According to GGA-PBE, PtHfSi2 (010) [#26] (6.8 Å film) has a work function Φ of 3.43 eV.
According to MS2, a sheet of VSn2S2Se4 [C2/m] (1 layer) has a work function Φ of 5.78 eV.
According to r2SCAN+SOC, MoAlNb (11-20) [#156] (4.5 Å film) has a work function Φ of 4.41 eV.
At the optB88-vdW level, rock salt MnO (001) (6.5 Å film) (remark: not the ground state) shows a work function Φ of 3.07 eV.
According to r2SCAN+rVV10, NiCoB2 (100) [#31] (4.5 Å film) has a work function Φ of 5.37 eV.
According to rVV10, a sheet of MnFeP2Te6 [R3] (2 layers) has a work function Φ of 4.68 eV.
According to GGA-PBEsol, NiCoGeSi (010) [#31] (10.5 Å film) has a work function Φ of 4.74 eV.
At the optB88-vdW level, the (111) surface of alpha-Sn [Fd-3m] (15.1 Å film, hydrogen-capped) shows a work function Φ of 4.72 eV.
At the LDA level, a sheet of MoNbS4 [#8] (3 layers) shows a work function Φ of 6.30 eV.
At the rVV10 level, a sheet of YBr [#164] (3 layers) shows a work function Φ of 4.75 eV.
At the GGA-PBEsol level, a (0001) film of NbSi2 (about 9 Å thick, with Ta for the outermost Nb) shows a work function Φ of 4.22 eV.
According to GGA-PBE, the (110) surface of osbornite (TiN) (10.5 Å film) has a work function Φ of 3.15 eV. As measured, TiN (Fm-3m) has a work function of 3.74 eV (approximate value).